Computed values

Compound; Space group; Method; Interband ε2 at 3 eV; Interband ε2 at 5 eV
triclinic Pd2Al13; P-1, no. 2; r²SCAN; 15; 4.4